First-principles data

| formula | symmetry | case | method | result |
|---|---|---|---|---|
| CoCrGe2 | P2_1 | -1% [001] uniaxial strain | PBE | lattice parameter a 4.757 Å; b lattice parameter 4.653 Å; length of lattice vector c 4.709 Å; density ρ 8.162 g/cm^3; mean nearest-neighbor separation 2.393 Å; shortest Co–neighbor distance in the first coordination shell 2.367 Å |
| Al2COZr4 | P-3m1 | - | PBEsol | lattice parameter a 3.246 Å; length of lattice vector c 14.38 Å; density ρ 5.653 g/cm^3; mean nearest-neighbor separation 2.438 Å |
| Ta2Nb3N5 | Cm | -1% biaxial strain in the (001) plane | PBE | lattice parameter a 12.52 Å; b lattice parameter 2.928 Å; length of lattice vector c 5.915 Å; density ρ 10.94 g/cm^3; mean nearest-neighbor separation 2.213 Å; shortest Nb–neighbor distance in the first coordination shell 2.216 Å |
| Ag2Cu3NiSn2 | R3m | under an applied pressure of 4.5 GPa | PBE | lattice parameter a 4.418 Å; length of lattice vector c 21.95 Å; density ρ 9.432 g/cm^3; mean nearest-neighbor separation 2.623 Å; shortest Sn–neighbor distance in the first coordination shell 2.668 Å; longest center-to-vertex distance in the Sn coordination polyhedron 3.045 Å |
| Ge2TaTi | Pmm2 | - | PBEsol | lattice parameter a 2.957 Å; b lattice parameter 4.215 Å; length of lattice vector c 5.160 Å; density ρ 9.659 g/cm^3; mean nearest-neighbor separation 2.706 Å; shortest Ge–neighbor distance in the first coordination shell 2.697 Å |
| Co2Fe5Ni3 | P2/m | +2% [010] uniaxial strain | PBEsol | lattice parameter a 6.068 Å; b lattice parameter 2.531 Å; length of lattice vector c 7.291 Å; density ρ 8.768 g/cm^3; mean nearest-neighbor separation 2.463 Å; shortest Co–neighbor distance in the first coordination shell 2.458 Å |
| Ag2F5LiNa2 | Imm2 | under an applied pressure of 12 GPa | PBE | lattice parameter a 2.986 Å; b lattice parameter 4.582 Å; length of lattice vector c 16.71 Å; density ρ 5.284 g/cm^3; mean nearest-neighbor separation 2.155 Å; shortest F–neighbor distance in the first coordination shell 1.922 Å |
| AlGa5P6 | Cm | +3% (001) biaxial strain | PBEsol | lattice parameter a 14.71 Å; b lattice parameter 3.954 Å; length of lattice vector c 8.982 Å; density ρ 3.718 g/cm^3; mean nearest-neighbor separation 2.368 Å; shortest Ga–neighbor distance in the first coordination shell 2.353 Å |
| N2NbV | Pmm2 | - | PBEsol | lattice parameter a 2.750 Å; b lattice parameter 2.838 Å; length of lattice vector c 4.893 Å; density ρ 7.473 g/cm^3; mean nearest-neighbor separation 2.113 Å; shortest N–neighbor distance in the first coordination shell 2.085 Å |
| TaVO5 | I4mm | - | PBEsol | lattice parameter a 5.084 Å; length of lattice vector c 9.159 Å; density ρ 4.374 g/cm^3; mean nearest-neighbor separation 1.796 Å |
| B2In3P3Sb2 | R3m | under an applied pressure of 4 GPa | PBE | lattice parameter a 3.567 Å; length of lattice vector c 57.70 Å; density ρ 5.505 g/cm^3; mean nearest-neighbor separation 2.324 Å; avg. 1NN shell distance (In site) 2.783 Å |
| ordered In0.75Ga0.25Se | P3m1 | -1% [1-100] uniaxial strain | PBE+D3(BJ) | lattice parameter a 3.936 Å; length of lattice vector c 16.63 Å; density ρ 5.399 g/cm^3; mean nearest-neighbor separation 2.610 Å; shortest In–neighbor distance in the first coordination shell 2.626 Å; longest center-to-vertex distance in the In coordination polyhedron 2.789 Å |